r²SCAN+D4 gives rhombohedral GeAs$_2$Te$_4$ in R-3m an average volume per atom of 27.6 Å^3/atom. G₀W₀@r²SCAN predicts that monoclinic LiCuSc$_2$Se$_4$ in Pm (start: r²SCAN) has a minimum direct G0W0 band gap (r2SCAN starting point) of 2.12 eV and a difference between the direct and fundamental band gaps (G0W0 from r2SCAN) of 0.26 eV. r²SCAN+rVV10 predicts that an interstitial silver atom (Ag$_\text{i}$) in tetragonal HgCd$_{35}$Te$_{28}$Se$_8$ in P-4m2 has an effective volume of one added silver atom of 28.0 Å3 and a net cell magnetic moment change ΔM for one added Ag atom of 0.00 μ_B. the study of a defect (r²SCAN+rVV10, against HSE06's band edges) gives interstitial H in WMoS4 in Pnma a defect formation energy for a midgap Fermi level, minimized over the allowed atomic chemical potentials of 2.17 eV. In experiments on BeSiN2 (wurtzite, P63mc), the density is 3.24 g/cm³ (calculated from lattice parameters, X-ray). r²SCAN predicts that orthorhombic BeSiN$_2$ in P2$_1$2$_1$2$_1$ has a D$_{calc}$ of 3.13 g cm⁻³, an energy relative to the most stable decomposition products of 38 meV per atom and a cohesive energy E$_c$ of 5.87 eV per atom. r²SCAN+rVV10 gives orthorhombic Ba$_4$InAs$_3$Te in Cmmm a bulk modulus B of 36 GPa. HSE06 predicts that orthorhombic Sr$_2$Bi$_3$O$_6$ in Imm2 has a net spin moment of 0.00 μ_B/atom. r²SCAN+rVV10 predicts that trigonal InGa$_3$Sb$_3$As in P3m1 has a D$_{calc}$ of 5.60 g cm⁻³, an energy relative to the most stable decomposition products of 28 meV per atom and a cohesive energy E$_c$ of 3.13 eV per atom. PBEsol gives tetragonal Mn$_2$Fe$_3$Sb$_4$ in P4$_2$/m an elastic shear modulus of 27 GPa and an E-modulus of 72 GPa. G₀W₀@r²SCAN predicts that monoclinic RbGaH$_3$ in P2$_1$/c (start: r²SCAN) has a minimum direct G0W0 band gap (r2SCAN starting point) of 5.96 eV and a difference between the direct and fundamental band gaps (G0W0 from r2SCAN) of 0.00 eV. r²SCAN gives La4Y2O9 in C2/m a bulk modulus B of 136 GPa. r²SCAN predicts that monoclinic Ca$_2$In$_2$O$_5$ in Cc has a D$_{calc}$ of 4.99 g cm⁻³ and a cohesive energy E$_c$ of 4.97 eV per atom.